## CaFeBi2O6 (No. 146)
OFR2 results
remark: doubtful: it includes the strain energy of another functional's geometry
formation energy per atom: -1.62 eV per atom

## CsNa2Cl3 (No. 164)
DFT-LDA results
formation energy per atom: -2.00 eV per atom

## Sr2Ir2GeSi (P4mm)
r²SCAN results
formation energy per atom: -0.76 eV per atom

## HfW2VO8 (No. 21)
SCAN results
remark: doubtful: it includes the strain energy of another functional's geometry
formation energy per atom: -2.47 eV per atom

## Sc6AlGaO (No. 129)
GGA-PBEsol results
formation energy per atom: -0.99 eV per atom

## Ir3CuAl4 (No. 139), I4/mmm chemical order, 50% hetero-pairs
r²SCAN+SOC results
remark: doubtful: it includes the strain energy of another functional's geometry
formation energy per atom: -0.82 eV per atom

## Sc4Co2Sn5 (No. 12)
GGA-PBEsol results
formation energy per atom: -0.55 eV per atom

## V5CN4 (No. 166)
r²SCAN results
formation energy per atom: -1.07 eV per atom